DFT results

Within TASK on r2SCAN+rVV10 geometries, 2H-MoSe2 (P63/mmc) with V on 4.17% of the Mo sites (6.7×10²⁰ cm⁻³) (bulk layered crystal, periodic array of neutral dopants, at the undoped r2SCAN+rVV10 lattice, no spin-orbit coupling) (remark: the same calculation in HSE06 missed its lab check) is found to have a m_opt,c of the pristine host under rigid-band hole doping to the same carrier concentration of 1.22 m_0 and a hole optical effective mass perpendicular to c from the rigid bands of the pristine host at equal carrier density of 0.854 m_0. Within TASK on r2SCAN geometries, ZnO in the P63mc structure containing 5.9×10²⁰ iodine impurities per cubic centimeter on 1.39% of the oxygen lattice positions (periodically doped with neutral impurities, r2SCAN cell parameters from before doping, excluding SOC) (remark: the same calculation in HSE06 missed its lab check) is found to have an optical effective mass for E ∥ c (pure host, rigid bands, equal electron count) of 0.386 m_0 and an optical effective mass normal to c of the undoped host at the same electron density in the rigid-band approximation of 0.404 m_0. Within LAK on r2SCAN geometries, anatase TiO₂ (I41/amd) with Ta/(Ta+Ti) = 3.12% (9.1×10²⁰ cm⁻³) (periodically doped with neutral impurities, r2SCAN cell parameters from before doping, excluding SOC) (remark: the same calculation in HSE06 missed its lab check) is found to have an optical effective mass for E ∥ c (pure host, rigid bands, equal electron count) of 6.08 m_0 and an optical effective mass normal to c of the undoped host at the same electron density in the rigid-band approximation of 0.635 m_0. 2H-MoTe₂ (P63/mmc) substitutionally doped with iodine to 2.6×10²⁰ cm⁻³ (1% of the tellurium sites) (ordered uncharged dopants in a bulk layered crystal, r2SCAN+rVV10-optimized lattice of the undoped material, spin-orbit effects ignored) was studied in r2SCAN on r2SCAN+rVV10 geometries (remark: the same calculation in HSE06 missed its lab check), where its optical effective mass for E ∥ c (pure host, rigid bands, equal electron count) equals 0.551 m_0 and its optical effective mass normal to c of the undoped host at the same electron density in the rigid-band approximation equals 0.579 m_0.